When RuFe3Zn4 in P4/mmm (with the lattice vectors of RuFe3Al4) is calculated with vdW-DF2, the net moment is 0.85 μB per atom.
We ran hybrid DFT (HSE06) on MgIn2Se2Te2 in C2 ((001) plane strained biaxially by -3.6%, remaining dimensions unchanged) and found that its mean distance to the nearest neighbour is 2.620 Å, its shortest distance from Se to its first shell of neighbours is 2.554 Å and its longest distance from Se to its first shell of neighbours is 2.599 Å.
We ran PBEsol+D3(BJ) on C6H2Br2N2O in P2_12_12_1 (at 2 gigapascals) and found that its calculated smallest direct gap is 1.919 eV.
When Ag2ZnSiO4 in C2/m is calculated with MACE-MPA-0 (machine-learned potential), the bulk modulus is 135 GPa.
When Co5Ni in Cmmm is calculated with SevenNet-0 (machine-learned potential), the volume is 10.9 Å³ per atom.
We ran PET-OMat-S (machine-learned potential) on Cr4NbGa3 in I4/mmm and found that its energy of formation is 0.02 eV per atom.
We ran DFT (r2SCAN) on Sr3C in Cmme and found that its calculated band gap is 0.00 eV.
We ran PBEsol+DMFT on ScCr2Ge2 in I4/mmm ((001) biaxial strain, ε = -1.5%) and found that its calculated band gap is 0.00 eV.
When Hf4Ru3Zn in P4/mmm (at 4 gigapascals) is calculated with hybrid DFT (HSE06), the volume is 16.8 Å³ per atom.
When Nb2MoWS6Se2 in P1 is calculated with rev-vdW-DF2, the calculated band gap is 0.00 eV.
We ran hybrid DFT (HSE06) on Al5N3PSb in R3m (remark: doubtful: it includes the strain energy of another functional's geometry) and found that its energy of formation is -0.77 eV per atom.
We ran mBEEF on VRuCoNi in Pmmm (remark: doubtful) and found that its net moment is 0.32 μB per atom.
When HfTi2VO8 in C222 ((100) biaxial strain, ε = +1.6%) is calculated with hybrid DFT (HSE06), the calculated band gap is 2.49 eV.
We ran r²SCAN+D3(BJ) on CH3Cl3Sn in Pnma (remark: doubtful) and found that its hole mass (harmonic mean over directions) is 1.426 m_e.
When C10H6O6 in C2/c (at 6 gigapascals) is calculated with r²SCAN+D4, the calculated smallest direct gap is 2.158 eV.
We ran DFT-PBEsol on BaMgTe2 in P4/mmm and found that its volume is 35.4 Å³ per atom.